At the MVS level, ZnPd2Zr [P6_3/mmc, No. 194] shows a density of states within about 0.4 eV of the Fermi energy of 0.551 states/eV per atom.